Simulation summary

When MoCoP (P-62m) is calculated with r2SCAN, the Co–P nearest-neighbor distance is 2.18 Å and the Mo–P nearest-neighbor distance is 2.36 Å.